Calculated properties

crystal & case & theory & remark & maximum energy climb along the path through desorption, from any state to a later one [eV] \\
\hline
NiCl2 surface with (10-14) orientation & ligand transfer Cl* + HBr → Br* + HCl, which hands Br to a top Ni atom (originally bonded to 5 Cl), 1.44 nm² supercell & RPBE//r2SCAN+rVV10 & r2SCAN+rVV10 missed its lab check on barriers; includes a rearrangement after desorption; the saddle may be that of another motion & 1.27 \\